Computed values

| formula | symmetry | method | volume per atom [Å³/atom] |
|---|---|---|---|
| Ta2PtSe7 | C2/m | r2SCAN+rVV10 | 22.4 |
| PbNi7C32O32 | P1 | r2SCAN+rVV10 | 16.4 |
| YCBr | C2/m | rev-vdW-DF2 | 21.4 |
| Cd3Te2Se | Cc | r2SCAN+rVV10 | 32.4 |
| WSi2O6 | C2/c | r2SCAN+U | 12.3 |
| Ba3Hg3Bi4 | I-43d | r2SCAN+rVV10 | 33.4 |
| LaMg4Al2 | Cmmm | r2SCAN meta-GGA | 23.6 |
| Sr8PtSi2O14 | C2 | r2SCAN meta-GGA | 14.6 |